DFT results

ωB97M-V/SMD//B3LYP-D4 with no outer waters run on [Co(C6H4N3)(H2O)5]⁺ dissolved in water, octahedral, quartet, ligand bound by 1 ring N; ligand, in any protonation state: benzotriazole finished: WBI between Co and the donor N atom in the ligand ring = 0.23, Co–Ow Wiberg bond index (min) = 0.15, WBI_max(Co–OH₂) = 0.16
ωB97M-V/SMD//B3LYP-D4 with no outer waters run on [Co(C3H4N2)(OH)(H2O)4]²⁺(aq), octahedral, singlet, ligand bound by 1 ring N, protonated at ring N; ligand, in any protonation state: pyrazole finished: WBI between Co and the donor N atom in the ligand ring = 0.45, WBO(Co–OH) = 0.59, Co–Ow Wiberg bond index (min) = 0.24, WBI_max(Co–OH₂) = 0.34